Computed values

r²SCAN on HSE06 geometries gives P on the Ga site in GaP (gallium phosphide) (charge +1, spin 1/2, about C3v symmetry, nucleus: Ga with 4 P at 2.36 Å, 5.87 Å from the atom with the most spin, mean of 3 alike) a ∫(ρ↑ − ρ↓) dV over the atom's Voronoi cell of 0.008 electrons.
DD-PBE0 on HSE06 geometries predicts that Ca at an interstitial site in Si (silicon) (charge 0, spin 1, about C3v symmetry, nucleus: Si with 4 Si at 2.36 Å, 7.07 Å from the atom with the most spin, mean of 6 alike) (remark: probably depends on the cell's size) has a ∫(ρ↑ − ρ↓) dV over the atom's Voronoi cell of 0.005 electrons.
DD-PBE0 on HSE06 geometries gives Ga on Sn's site next to Nb on Sn's site in rutile SnO2 (P42/mnm) (charge +1, spin 1/2, about Cs symmetry, nucleus: Sn with 6 O at 2.02 to 2.21 Å, 2.21 Å from the atom with the most spin, mean of 2 alike) a ∫(ρ↑ − ρ↓) dV over the atom's Voronoi cell of -0.006 electrons.
DD-PBE0 on HSE06 geometries gives Pd on Ga's site in zinc-blende GaAs (F-43m) (charge -1, spin 1, about C3v symmetry, nucleus: Ga with 4 As at 2.42 to 2.46 Å, 4.09 Å from the atom with the most spin, mean of 3 alike) (remark: the ground state is unsure; sensitive to the k-mesh) a ∫(ρ↑ − ρ↓) dV over the atom's Voronoi cell of 0.006 electrons.